1. CaFe2SiP [I4mm]: PBEsol+DMFT largest lasting moment of a d shell in the paramagnet 0.325 μB, largest instantaneous moment of a d shell 1.683 μB, mass enhancement of the quasiparticles 1.425